Computed values

[r²SCAN] MgLa2Al [Fm-3m], (110) surface, 13.5 Å film: N(E) within ~0.2 eV of EF = 0.913 states/eV per atom
[r²SCAN] La5NS4 [I4/mmm], (110) surface, 5.7 Å film: N(E) within ~0.2 eV of EF = 0.433 states/eV per atom
[GGA-PBEsol] WMoAl2 [P4mm]: N(E) within ~0.2 eV of EF = 0.474 states/eV per atom, Fermi velocity averaged over the Fermi surface = 4.542 10⁵ m/s, arithmetic mean of the Voigt and Reuss shear moduli = 111.0 GPa, VRH-averaged elastic modulus E = 277.8 GPa, elastic constant C11 = 308.3 GPa, elastic constant C12 = 120.2 GPa
[r²SCAN] Pd2In [Pnma, No. 62], (001) surface, film thickness 12.4 Å: N(E) within ~0.2 eV of EF = 0.338 states/eV per atom
[r2SCAN+SOC] Nb5Mo4Ru [P4/mmm, No. 123], (101) surface, film thickness 12.5 Å: N(E) within ~0.2 eV of EF = 0.768 states/eV per atom
[GGA-PBEsol] Ba2Pd6AlSb [R-3m, No. 166], (11-20) surface, film thickness 10.3 Å (remark: doubtful: the cell's symmetry or starting geometry may have kept it from a lower structure): N(E) within ~0.2 eV of EF = 0.566 states/eV per atom
[HISS] CaNi2Ga2, (100) slab, ≈8 Å thick, Ca → Eu substitution at the outermost Ca sites (remark: doubtful: the cells may be in different spin or electronic states, so their differences needn't come from the stated change): N(E) within ~0.2 eV of EF = 0.373 states/eV per atom
[HSE] Fe5Ga [C2/m, No. 12], (100) surface, film thickness 10.3 Å: N(E) within ~0.2 eV of EF = 0.305 states/eV per atom, spin polarization around the Fermi energy = -12.58 %, largest local spin magnetic moment μ_spin = 3.135 μ_B
[HSE12] Pt3Al2 [P6_3/mmc, No. 194], (0001) surface, film thickness 13.0 Å: N(E) within ~0.2 eV of EF = 0.239 states/eV per atom
[r2SCAN+D3(BJ)] TiRu3Al2 [P4/mmm, No. 123], (101) surface, film thickness 11.4 Å: N(E) within ~0.2 eV of EF = 0.588 states/eV per atom
[WC] Rh2NiIn3 [P-3m1, No. 164], (10-10) surface, film thickness 7.8 Å: N(E) within ~0.2 eV of EF = 0.518 states/eV per atom
[r2SCAN+SOC] HfTiNbN3 [P3m1]: N(E) within ~0.2 eV of EF = 0.374 states/eV per atom
[BEEF-vdW] Ti2GaN [R3m], (11-20) surface, 4.4 Å film: N(E) within ~0.2 eV of EF = 0.584 states/eV per atom
[r²SCAN] SrZn2 [P6_3/mmc, No. 194], (10-10) surface, film thickness 15.0 Å: N(E) within ~0.2 eV of EF = 0.513 states/eV per atom
[MS1] BaPt2Al2 [P4/nmm, No. 129], (100) surface, film thickness 8.9 Å (remark: doubtful): N(E) within ~0.2 eV of EF = 0.429 states/eV per atom
[HSE] Ti5MnIr6 [P2/m, No. 10], (001) surface, film thickness 19.8 Å (remark: not the ground state): N(E) within ~0.2 eV of EF = 0.372 states/eV per atom, spin polarization around the Fermi energy = -16.57 %, largest local spin magnetic moment μ_spin = 4.206 μ_B